{"compound": "monoclinic BaLa2WO7", "space_group": "#14", "system": "600 K", "method": "DFT-r2SCAN", "phonon thermal conductivity [W m-1 K-1]": 1.5, "phonon thermal conductivity of the isotopically pure crystal [W m-1 K-1]": 1.5, "lattice contribution to the thermal conductivity with 100 nm grains [W m-1 K-1]": 1.3, "lattice heat diffusivity [mm²/s]": 0.55, "volumetric specific heat at constant volume [MJ/(m³ K)]": 2.66, "heat-capacity-weighted anharmonic phonon linewidth as a percentage of frequency": 6.1}